When tetragonal V4MnRu (P4/mmm) is calculated with r²SCAN, the V 3d orbital occupancy per atom is 3.9, the centre of gravity of the occupied V 3d states with respect to the Fermi energy is -1.93 eV, the Mn 3d orbital occupancy per atom is 5.8, the centre of gravity of the occupied Mn 3d states with respect to the Fermi energy is -2.37 eV, the Ru 4d orbital occupancy per atom is 7.3 and the centre of gravity of the occupied Ru 4d states with respect to the Fermi energy is -3.40 eV.

When tetragonal CrAu8 (I4/mmm) is calculated with r²SCAN, the magnetic polarization J is 0.34 T and the DOS spin polarization at EF is -18 %.

We ran r²SCAN on tetragonal Sr2MgPt4Ge3 (P-4m2) and found that its ⟨q_Bader⟩(Sr) is 1.43 e, its ⟨q_Bader⟩(Mg) is 1.55 e, its ⟨q_Bader⟩(Pt) is -1.26 e and its ⟨q_Bader⟩(Ge) is 0.22 e.

When Zn5Ga2Al12 (Immm) is calculated with r²SCAN, the free-carrier plasma energy without interband screening is 8.89 eV, the lowest principal unscreened plasma frequency is 8.59 eV, the lowest plasmon energy is 14.94 eV, the negative of the ratio of the real to the imaginary part of the permittivity at 633 nm is 0.71, the total solar absorptance of an opaque surface is 13 % and the visible transmittance T_vis at a film thickness of 10 nm is 7 %.